First-principles data

| formula | space group | case | functional | change in volume [%] |
|---|---|---|---|---|
| tetragonal ZrAl2PbO6 | P4/mmm, No. 123 | at 4 GPa | DFT-PBEsol | -1.829 |
| hexagonal Al6CuNi | P-6m2, No. 187 | at 3 GPa | DFT (LDA) | -2.755 |
| CaSnCl4 | P4/nmm | at 2 GPa | rev-vdW-DF2 | -7.381 |
| TiCrP | P-62m | at 5 GPa | DFT-r2SCAN | -2.172 |
| rhombohedral In3Au2Pd | R3m, No. 160 | at 4 GPa | DFT-r2SCAN | -4.003 |
| Ga2TeSe | P3m1 | at 2 GPa | PBE+D3(BJ) | -5.607 |
| SrAl2ZrO6 | R32 | at 8 GPa | DFT-PBEsol | -3.857 |
| rhombohedral ordered Ta0.5Nb0.5Si | R-3m, No. 166 | at 20 GPa | DFT-PBEsol | -9.438 |
| tetragonal Sn3CuO4 | P4mm, No. 99 | at 3 GPa | r²SCAN+rVV10 | -6.703 |
| tetragonal Al2CoRu | P4/mmm, No. 123 | at 3 GPa | DFT-PBEsol | -1.415 |
| rhombohedral Co7Ti4Ge3Si3 | R3m, No. 160 | at 8 GPa | DFT-r2SCAN | -3.669 |
| AlB3N4 | R3m | at 4.5 GPa | DFT-PBE | -1.468 |
| trigonal AlAuLu2Se5 | P3m1, No. 156 | at 1 GPa | rev-vdW-DF2 | -2.156 |
| tetragonal Pb2RbI5 | I4/mcm, No. 140 | at 6 GPa | DFT-PBEsol | -18.16 |
| La2CoNi | R3m | at 6 GPa | DFT-PBE | -13.88 |
| rhombohedral TiSi4C5 | R3m, No. 160 | at 2 GPa | DFT (LDA) | -0.900 |